Calculated properties

According to SG4, In₃GaBP₂As₃ (C2) (remark: doubtful: it includes the strain energy of another functional's geometry) has a mixing energy relative to In₃Ga₂P₂As₃ and In₃B₂P₂As₃ in the Imm2 structure of -15.54 meV atom⁻¹.